one-shot HSE06 on r2SCAN+rVV10 orbitals and geometries gives a free-standing (100) film of 6 cation layers cut from antipolar orthorhombic (Pbca) HfO2 (indexed on a 10.0 × 5.2 × 5.0 Å cell, at -1.5% biaxial strain, bare) (remark: not checked against measurements; the k-mesh can miss a band edge) a bulk-based electron affinity of the surface with the higher vacuum level of 2.77 eV and a depth of the bulk conduction band minimum below vacuum on the lower-vacuum-level side of 2.42 eV.
one-shot HSE06 on r2SCAN+rVV10 orbitals and geometries predicts that a free-standing Hf0.5Zr0.5O2 slab (parent phase: monoclinic P21/c, orientation: (101), cation layers: 12) (Hf planes alternating with Zr planes, no capping or adsorbates) (remark: not checked against measurements; the k-mesh can miss a band edge) has a χ (bulk CBM, two-surface average) of 1.48 eV.
HSE06 on r2SCAN+rVV10 geometries gives a Pca2_1 ZrO2 (100) slab in vacuum (6 cation layers) (polar axis ∥ c, double-sided H2O adsorption at 2 per 26 Å² per face) (remark: not checked against measurements; sensitive to the arrangement of H; the k-mesh can miss a band edge) a χ (bulk CBM, two-surface average) of 1.52 eV.